HoFe₄Ge₂ (P4₂/mnm) by PBE → formation energy per atom -0.30 eV per atom
InGaS3 (C2/m) by SevenNet-l3i5 (machine-learned potential) → formation energy per atom -0.48 eV per atom
RbAg₂SbTe₄ (I-42m) by PET-OMAD-S (machine-learned potential) → formation energy per atom -0.15 eV per atom
Ba2ZrTiO6 (Fm-3m) by r²SCAN → formation energy per atom -3.51 eV per atom
Be₁₂Cr (I4/mmm) by PBE (remark: doubtful: it includes the strain energy of another functional's geometry) → formation energy per atom -0.06 eV per atom
ScTaO₄ (scandium orthotantalate) (P-4m2) by r²SCAN → formation energy per atom -3.36 eV per atom
ordered PbHf₀.₅Ti₀.₅O₃ (Pmm2) by TPSS (remark: doubtful: it includes the strain energy of another functional's geometry) → formation energy per atom -2.50 eV per atom
Ge₂Si₅C₅ (P3m1) by r²SCAN+rVV10 → formation energy per atom 0.53 eV per atom
Fe₂CoPt (Immm) by LDA (remark: doubtful: it includes the strain energy of another functional's geometry) → formation energy per atom 0.10 eV per atom
NbWTi2O8 (Cm) by r²SCAN → formation energy per atom -2.84 eV per atom
CoNiSSe (P-6m2) by PBE → formation energy per atom -0.21 eV per atom
Fe₂PtNi (Pmmm) by LDA → formation energy per atom -0.10 eV per atom
NiBi₂SnO₆ (R3) by PBEsol → formation energy per atom -1.24 eV per atom
Ga₆N₅P (Cm) by r²SCAN+D3(BJ) (remark: doubtful: it includes the strain energy of another functional's geometry) → formation energy per atom -0.48 eV per atom
ordered Zn₀.₂₅Cd₀.₇₅O (P-43m) by MACE-MPA-0 (machine-learned potential) → formation energy per atom -1.23 eV per atom
SnGe₂SiS₅ (Cm) by rSCAN (remark: doubtful: it includes the strain energy of another functional's geometry) → formation energy per atom -0.28 eV per atom
ordered SnSSe₀.₅Te₀.₅, two-dimensional structure by PET-OMat-S (machine-learned potential) (remark: doubtful: the cells may differ in a second way, such as a distortion that only some of them made, so their differences needn't come from the stated change) → formation energy per atom -0.25 eV per atom
SnCdSTe (R3m) by LAK (remark: doubtful: it includes the strain energy of another functional's geometry) → formation energy per atom -0.35 eV per atom
Ba2SrTi3O9 (Pmm2) by PBE → formation energy per atom -3.11 eV per atom
SrAl₂ZrO₆ (I-42m) by MACE-MPA-0 (machine-learned potential) → formation energy per atom -3.14 eV per atom
CuNbO3 (R-3) by r²SCAN → formation energy per atom -2.12 eV per atom
SrCd₂PAs (P4mm) by PET-OMAD-S (machine-learned potential) → formation energy per atom -0.47 eV per atom
Fe5Co3Ni2 (Cmmm) by MACE-MPA-0 (machine-learned potential) (remark: doubtful: it relaxed to a cell whose proportions differ from the given one's by over 8%) → formation energy per atom -0.01 eV per atom
Fe₄CuNi₂ (R-3m) by AM05 (remark: doubtful: it includes the strain energy of another functional's geometry) → formation energy per atom 0.16 eV per atom